First-principles data

Compound  Space group  Theory  Result
La$_2$GdMg$_3$Ir$_2$Pd  Amm2  r2SCAN  La 5d PDOS at E$_F$ (states/eV/La atom) 0.91; La 4f PDOS at E$_F$ (states/eV/La atom) 0.094; Gd 5d PDOS at E$_F$ (states/eV/Gd atom) 0.86; Gd 4f PDOS at E$_F$ (states/eV/Gd atom) 0.037; Ir 5d PDOS at E$_F$ (states/eV/Ir atom) 0.31; Pd 4d PDOS at E$_F$ (states/eV/Pd atom) 0.10
Bi2MnTe4  R-3m  r2SCAN+rVV10  average net Bader charge per Bi atom 0.77 e; average net Bader charge per Mn atom 1.01 e; average net Bader charge per Te atom -0.64 e
CrV2S4  C2/m  r2SCAN  elastic constant C$_{46}$ 11.5 GPa
RbNaNpF$_6$  P$\bar{3}$1c  HSE06  calculated electronic band gap 4.2 eV
ZrNiRhPt  Pmmm  r2SCAN  site-projected magnetic moment of Zr -0.07 μB; site-projected magnetic moment of Ni 0.52 μB; site-projected magnetic moment of Rh 0.20 μB; site-projected magnetic moment of Pt 0.10 μB
Sr$_4$Al$_6$CrO$_{16}$  I$\bar{4}$m2  r2SCAN  effective hole mass parallel to the ab plane 2.0 mₑ; hole effective mass along the c axis 1.9 mₑ
La$_3$Rh$_9$Sn$_3$Si$_2$  P$\bar{6}$2m  r2SCAN  V$_{zz}$ at the La nucleus 18.8 ×10²¹ V/m²; η of the EFG at La 0.24; absolute value of eQV_zz/h at the lanthanum nucleus 93.5 MHz; highest nuclear quadrupole resonance frequency of lanthanum 19.9 MHz; V$_{zz}$ at the Sn nucleus 6.52 ×10²¹ V/m²; η of the EFG at Sn 0.15
CuGe$_{12}$Si$_{16}$P$_3$  P1  r2SCAN  elastic constant C$_{24}$ 6.7 GPa; elastic constant C$_{25}$ -5.5 GPa; elastic constant C$_{26}$ 0.7 GPa; elastic constant C$_{34}$ -5.0 GPa; elastic constant C$_{35}$ 8.2 GPa; elastic constant C$_{36}$ 11.5 GPa
Ta$_2$Fe$_6$B  I4/mmm  r2SCAN  absolute value of eQV_zz/h at the boron nucleus 0.149 MHz; highest nuclear quadrupole resonance frequency of boron 0.075 MHz
SrCu$_4$TiO(PO$_4$)$_4$  P42$_1$2  r2SCAN+U  heat of formation -2.3 eV/atom
Sr$_2$Mg$_3$Si$_4$  C2/m  r2SCAN  plasma energy ħω_p 1.87 eV; Fermi velocity v$_F$ (rms) 3.31 ×10⁵ m/s; ρ·λ 50.4 ×10⁻¹⁶ Ω m²; minimum plasma energy ħω_p 1.39 eV; highest plasma frequency ω$_p$ in any direction 2.13 eV; electrical resistivity times electron mean free path (ρ·λ) for transport along the best axis 41.3 ×10⁻¹⁶ Ω m²
BaCu2GeSe4  P3121  r2SCAN+rVV10 shifted to the HSE06 gap  calculated absorption edge offset above E$_g$ 0.04 eV; direct absorption onset at α = 10 μm⁻¹ 2.38 eV; direct absorption coefficient at 589 nm 4.5 per μm; maximum theoretical PV efficiency for a 0.5-micrometer-thick absorber (direct absorption only) 27.3 %